{"compound": "Ta4CSe5", "space_group": "C2/m, monoclinic", "method": "r2SCAN", "absorption of a small sphere in water (400 to 700 nm) [μm²/μm³]": 14, "absorption of a small sphere in water (700 to 1350 nm) [μm²/μm³]": 4.3}
{"compound": "CuAuO2", "space_group": "R-3m, rhombohedral", "method": "r2SCAN", "magnetic moment [μB per atom]": 0.00}
{"compound": "ordered Cs1.5Rb0.5CdBr4", "space_group": "P-3m1, trigonal", "method": "r2SCAN+rVV10", "volume [Å³ per atom]": 41.6}
{"compound": "Cs2NaGdAt6", "space_group": "Fm-3m, cubic", "method": "r2SCAN+rVV10", "field gradient Vzz (Cs) [×10²¹ V/m²]": 0.00, "field gradient Vzz (Na) [×10²¹ V/m²]": 0.00, "field gradient Vzz (Gd) [×10²¹ V/m²]": 0.00, "field gradient Vzz (At) [×10²¹ V/m²]": 26.9, "field gradient's asymmetry (At)": 0.00}
{"compound": "Ba2AuSi2", "space_group": "C2/m, monoclinic", "method": "r2SCAN", "unscreened plasma energy of free electrons [eV]": 1.77, "least unscreened plasma energy over polarisations [eV]": 1.08, "lowest plasmon [eV]": 10.78, "sunlight absorbed by an opaque piece [%]": 57, "daylight through a 10 nm film [%]": 36, "width of hyperbolic range [eV]": 0.00}
{"compound": "C24H26N2O14Zn2", "space_group": "P-1", "method": "r2SCAN+rVV10", "bulk over shear modulus": 2.84, "longitudinal sound speed [km/s]": 4.56, "transverse sound speed [km/s]": 2.23, "mean sound speed [km/s]": 2.51, "Debye temperature [K]": 356, "minimum lattice thermal conductivity [W/(m K)]": 1.1}
{"compound": "CsAgBrF", "space_group": "P63mc, hexagonal", "method": "r2SCAN+rVV10", "electrons per atom (filled shells, Cs 5p)": 5.9, "band centre from the valence band top (filled shells, Cs 5p) [eV]": -6.65, "electrons per atom (filled shells, Ag 4d)": 9.9, "band centre from the valence band top (filled shells, Ag 4d) [eV]": -1.88, "electrons per atom (filled shells, Br 4p)": 5.6, "band centre from the valence band top (filled shells, Br 4p) [eV]": -2.46}
{"compound": "Sc3Co7Al2", "space_group": "R-3m, rhombohedral", "method": "r2SCAN", "mean Bader basin volume (Sc) [Å³]": 10.9, "mean Bader basin volume (Co) [Å³]": 16.7, "mean Bader basin volume (Al) [Å³]": 7.9}